1. YGa2Ge2 [P-3m1]: r2SCAN meta-GGA formation energy -0.41 eV per atom
2. Tl2HgSiSe4 [I-42m]: r2SCAN meta-GGA formation energy -0.35 eV per atom
3. MoGe (molybdenum germanide) [Pm-3m]: DFT-LDA formation energy 0.04 eV per atom
4. Lu4NO3 [Pm-3m]: DFT (PBEsol) formation energy -2.62 eV per atom
5. Ba2PdO4 (barium palladium oxide) [Cmmm]: r2SCAN meta-GGA formation energy -1.86 eV per atom
6. Zr-Fe-In compound Zr2FeIn [P4/mmm]: optB86b-vdW formation energy -0.26 eV per atom
7. ZnCoB (zinc cobalt boride) [P4/nmm]: SCAN (remark: doubtful: it includes the strain energy of another functional's geometry) formation energy 0.00 eV per atom
8. BaCaZnTe3 (barium calcium zinc telluride) [Cmcm]: r2SCAN meta-GGA formation energy -1.51 eV per atom
9. Pb2ZnO2Cl2 [C2/m]: BEEF-vdW formation energy -1.37 eV per atom
10. FeNiF6 (iron nickel fluoride) [R-3]: DFT-LDA (remark: doubtful: it includes the strain energy of another functional's geometry) formation energy -1.99 eV per atom
11. Ag3Tl3TeSe5 [Cm]: DFT-LDA (remark: doubtful: it includes the strain energy of another functional's geometry) formation energy -0.11 eV per atom
12. RbKI2O6 [Pm]: DFT (PBEsol) formation energy -1.06 eV per atom
13. NbSi4C5 [P3m1]: OFR2 formation energy -0.11 eV per atom
14. LuNi4Ga [F-43m]: DFT (PBEsol) formation energy -0.45 eV per atom
15. Ti2SSe3 [P-3m1]: DFT-LDA (remark: doubtful: it includes the strain energy of another functional's geometry) formation energy -1.21 eV per atom
16. YScBi2O8 (yttrium scandium bismuth oxide) [P2]: r2SCAN meta-GGA formation energy -2.15 eV per atom
17. Cu2GeSe2Te [Imm2]: PET-MAD-S 1.6 (machine-learned potential) formation energy -0.24 eV per atom
18. V2Ni3Pd [Pmm2]: r2SCAN meta-GGA formation energy -0.21 eV per atom
19. TiPtSe3Te [P3m1]: vdW-DF2 formation energy -0.68 eV per atom
20. Al2Ga2Sb3P [Cmm2]: HSE06 hybrid DFT formation energy -0.30 eV per atom
21. Lu2N (lutetium nitride) [P-3m1]: DFT (PBEsol) formation energy -1.18 eV per atom
22. In3GaB2As6 [P3m1]: MACE-MPA-0 (machine-learned potential) formation energy 0.10 eV per atom
23. ScSb3STe5 [Pm]: MACE-MPA-0+D3(BJ) (machine-learned potential) formation energy -0.46 eV per atom
24. WV2S6 (tungsten vanadium sulfide) [R-3]: rVV10 formation energy -0.87 eV per atom
25. HfZr2CN2 [Imm2]: r2SCAN meta-GGA formation energy -1.70 eV per atom
26. BaY2S3 [P-3m1]: SCAN (remark: doubtful: it includes the strain energy of another functional's geometry) formation energy -2.34 eV per atom
27. CoFeO3 [R3c]: r2SCAN meta-GGA (remark: doubtful) formation energy -1.43 eV per atom
28. LaY4Ta2O12 [Cm]: r2SCAN+D3(BJ)-ATM formation energy -3.64 eV per atom
29. MnPt8 [I4/mmm]: vdW-DF-cx (remark: doubtful: it includes the strain energy of another functional's geometry) formation energy -0.15 eV per atom
30. Cd5HgS6 [P3m1]: HSE06 hybrid DFT (remark: doubtful: it includes the strain energy of another functional's geometry) formation energy -0.70 eV per atom
31. HgZn5Se6 (mercury zinc selenide) [P3m1]: PET-MAD-S 1.6+D3(BJ) (machine-learned potential) formation energy -0.74 eV per atom
32. HfPtPdCu [I-4m2]: r2SCAN meta-GGA formation energy -0.80 eV per atom